Calculated properties

crystal	space group	theory	result
CaCu4O3 (calcium copper oxide)	I4/mmm, no. 139	r2SCAN	V/N 11.5 Å^3/atom
V3CoGaN (vanadium cobalt gallium nitride)	P213, no. 198	r2SCAN	calculated energy band gap 0.00 eV